Calculations on the (101) surface of Y6In3O2 in I4/mmm (9.1 Å film) with DFT-PBEsol yield a γ_surf of 1.0 J m-2.

With DFT (LDA), we obtain for the (010) surface of ZrNiGe in Pnma (7.7 Å film) (remark: doubtful: it includes the strain energy of another functional's geometry) a γ_surf of 2.5 J m-2.

With HISS, we obtain for a (101̄0)-oriented CuRb₂Cs₃Sb₂ surface in R3̄m (thickness t = 9.0 Å) (remark: doubtful: it includes the strain energy of another functional's geometry) a γ_surf of 0.3 J m-2.

Calculations on the (110) surface of Ir8Co in I4/mmm (11.4 Å film) with DFT-r2SCAN yield a γ_surf of 3.1 J m-2.

With PET-OMAD-S (machine-learned potential), we obtain for the (110) surface of TiNbSi4 in F222 (8.3 Å film) a γ_surf of 2.5 J m-2.

Calculations on the (110) surface of RhNi4 in I4/mmm (7.2 Å film) with DFT-r2SCAN yield a γ_surf of 2.4 J m-2.

With DFT-r2SCAN, we obtain for the (100) surface of TiCu4 in Pnma (6.7 Å film) a γ_surf of 1.9 J m-2.

Calculations on the (100) surface of BiInSe3 in Pnma (9.8 Å film) with DFT (LDA) (remark: doubtful: it includes the strain energy of another functional's geometry) yield a γ_surf of 0.4 J m-2.

Calculations on a (010)-oriented Pb₃S₂Te surface in C2/c (thickness t = 19.5 Å) with DFT-PBEsol yield a γ_surf of 0.4 J m-2.

With MACE-MPA-0 (machine-learned potential), we obtain for a (110)-oriented CoRhMgSi surface in F4̄3m (thickness t = 6.2 Å) a γ_surf of 1.3 J m-2.

Calculations on the (100) surface of MgLa2 in Cmcm (3.8 Å film) with DFT-PBEsol yield a γ_surf of 0.9 J m-2.

With MS-B86bl, we obtain for a (0001)-oriented Zn₃Zr surface in P6₃/mmc (thickness t = 10.8 Å) (remark: doubtful: it includes the strain energy of another functional's geometry) a γ_surf of 1.5 J m-2.

Calculations on a (110)-oriented AuRbCsP surface in Ama2 (thickness t = 12.2 Å) with PET-MAD-S 1.6 (machine-learned potential) yield a γ_surf of 0.4 J m-2.

Calculations on a (100)-oriented Pd₂BaGeAs surface in I4/mmm (thickness t = 8.8 Å) with DFT-PBEsol yield a γ_surf of 1.0 J m-2.

With DFT-r2SCAN, we obtain for a (010)-oriented TiZr₂GeO₈ surface in Imm2 (thickness t = 9.9 Å) a γ_surf of 0.9 J m-2.

Calculations on the (11-20) surface of MgPtO3 in R3c (7.7 Å film) with MACE-MPA-0 (machine-learned potential) yield a γ_surf of 1.5 J m-2.